compound, case, functional, remark, result
"amorphous HfO2 surface with 6.7 nm⁻² OH, modified by OH→F replacement at 6.7 nm⁻²", "recoil ejection of HfF4 from the surface, outward-normal kick to the whole HfF4 group incl. shared ligands, 2 Hf-O and 3 F-Hf bonds to the surface, Hf 1.90 Å below the highest atom, 1.19 nm² cell, 0 K", r²SCAN+rVV10 on r²SCAN geometries, not checked against measurements; a learned potential made the glass, energy cost of removing a neutral HfF4 group with both fragment and surface held rigid 13.37 eV
initially clean Si(100)-p(2×2) (asymmetric dimers) with 6.8 HBr/nm² added, "recoil ejection of Br from the surface, outward normal impulse on an outermost bromine atom bound to 1 surface silicon atom, 1.18 nm² simulation cell at 0 K", RPBE on r²SCAN geometries, the same calculation in r2SCAN missed its lab check on differences between elements' cohesive energies, single-point removal energy of neutral Br with no geometry optimization 3.42 eV